DFT results

[RPBE-D3//r2SCAN+rVV10] B2H6 on clean amorphous InGaZnO4, molecular adsorbate, areal density 0.86 nm⁻² (remark: not checked against measurements; one small patch, and a learned potential made the glass; at best metastable, as a reacted form is lower in r2SCAN+rVV10): adsorbate binding energy E_b (more negative = stronger binding) = -0.63 eV
[scalar-relativistic r2SCAN] an isolated pair of neutral Be and Ba atoms, lowest electronic state found, the interaction energy over the bare nuclei's repulsion (remark: not checked against measurements): φ(r = 2.6 Å) = -0.000179
[r²SCAN] layered hexagonal (held flat) GaN with Mg on 12.5% of the cation sites and Si on 12.5% of the cation sites, stress-free, one quasi-random Ga36Mg6Si6N48 cell (remark: not checked against measurements): lattice parameter a = 3.312 Å, cell length c = 4.589 Å
[RPBE//rev-vdW-DF2] OH adsorbate layer on the Si termination of ZrSi2(021) (axis convention c < a < b), in-plane cell area 0.92 nm² (remark: not checked against measurements; the surface itself rearranges; lies above a mixture of thinner and denser layers in rev-vdW-DF2): average formation energy per adsorbate at a coverage of 10.9 nm⁻², relative to gas-phase H2O and H2 = -0.75 eV
[scalar-relativistic r2SCAN] an isolated pair of neutral Mg and Lu atoms, lowest electronic state found, spin-unrestricted: N↑ − N↓ at 0.25 Å separation = 1, N↑ − N↓ at 0.3 Å separation = 1, N↑ − N↓ at 0.35 Å separation = 1, N↑ − N↓ at 0.4 Å separation = 1, N↑ − N↓ at 0.45 Å separation = 1, N↑ − N↓ at 0.5 Å separation = 1
[HISS] orthorhombic disilicon dinitride oxide (Si2N2O) (Cmc2_1), Va_N, μ_tot(q = +3) = 0 μB, μ_tot(q = +2) = 1 μB (remark: the same atoms are lower as another defect; one charge is never the lowest (negative U); such values missed their lab check): classical (Franck-Condon) emission energy for radiative electron capture at charge +3 = 3.21 eV, E_abs for hole photoemission to the valence band from q = +3 (vertical) = 4.22 eV
[r2SCAN+rVV10] Hf(NEtMe)4 adsorbed on TiN(111), with a full layer of O in the places of the next N, and H on one O in three, molecular adsorbate, areal density 0.62 nm⁻² (remark: an idealized termination; at best metastable, as a reacted form is lower in r2SCAN+rVV10): net Bader charge of the adsorbate = 0.10 e, Φ(with adsorbate) − Φ(without adsorbate) = -0.27 eV
[r2SCAN+rVV10//rev-vdW-DF2] AlH3F(ads) → AlH2F(ads) + H(ads) on the W(110) surface (remark: this method puts whole depositions too far uphill): reaction energy with each species adsorbed separately = -0.28 eV